r²SCAN gives Si substituting for Al at the Σ3 (112)[1-10] symmetric tilt grain boundary in RhAl with the CsCl structure (on an Al site at a distance of 1.3 Å from the grain boundary plane, 1 solute atom per 0.87 nm² of boundary) (remark: not checked against measurements) a segregation energy from a substitutional site in bulk RhAl (negative if bound) of -0.36 eV.